formula & space group & theory & remark & result \\
\hline
Cr$_5$Ir$_6$Si & Immm & r²SCAN & - & d$_{NN}$(Ir–Si) 2.48 Å; d$_{NN}$(Cr–Ir) 2.54 Å; smallest chromium–chromium separation d$_{min}$ 2.67 Å \\
BaAgAuSb$_2$ & P4/nmm & r²SCAN+rVV10 & - & CIE L* 71; a* value -2; yellowness (b*) -4; chroma C* 4 \\
Co$_5$Ni & Cmmm & r²SCAN & - & unscreened Drude ħω_p 7.29 eV; unscreened plasma energy (minimum over polarisation directions) 7.14 eV; lowest plasmon energy 12.00 eV; plasmonic quality factor −ε$_1$/ε$_2$ at 633 nm 0.56; solar energy absorption of an opaque layer 28 %; luminous transmittance of a 10 nm thick film 23 % \\
MgPd3Au & C2/c & r²SCAN & - & imaginary dielectric function ε$_2$ (interband only) at 3 eV 11; imaginary dielectric function ε$_2$ (interband only) at 5 eV 4.8 \\
Zr$_4$InC$_3$ & P6$_3$/mmc & r²SCAN & - & d$_{NN}$(Zr–C) 2.25 Å; d$_{NN}$(Zr–In) 3.18 Å \\
SbCl$_5$ & P2$_1$/c & r²SCAN+rVV10 & - & Bader volume averaged over Sb sites 12.6 Å3; Bader volume averaged over Cl sites 29.8 Å3 \\
ZnIn$_2$Ga$_9$ & P4/mmm & r²SCAN & - & maximum ρλ over the transport axes 16.8 ×10⁻¹⁶ Ω m² \\
LiCdZnF6 & P42nm & r²SCAN & - & magnetisation μ$_{0M}$ 0.11 T; DOS spin polarization at E$_F$ -100 % \\
K$_2$Y$_4$Cu$_4$Se$_9$ & C2/m & r²SCAN shifted to the HSE06 gap & - & refractive index at 589 nm in a direction 20° from the a axis 2.79; index of refraction for b-polarized light (589 nm) 2.83; n (λ = 589 nm, E at 39° to c) 2.99 \\
Ag$_5$Zn$_2$Al$_4$ & C2/m & r²SCAN & metallic, and in good metals electrons carry most of the heat & B/G ratio 2.66; speed of longitudinal sound waves 4.48 km s⁻¹; shear-wave speed c$_s$ 2.24 km s⁻¹; average sound speed v$_{avg}$ 2.51 km s⁻¹; T$_{Debye}$ 294 K; amorphous limit of the lattice thermal conductivity 0.77 W/m·K \\
Zr2ZnAl & P4/mmm & r²SCAN & - & partial DOS of Zr 4d states at E$_F$ per eV and Zr atom 1.25; partial DOS of Zn 3d states at E$_F$ per eV and Zn atom 0.014; partial DOS of Al 3p states at E$_F$ per eV and Al atom 0.33 \\
Ti$_2$NbGe & P4/mmm & r²SCAN & - & maximum ρλ over the transport axes 15.4 ×10⁻¹⁶ Ω m² \\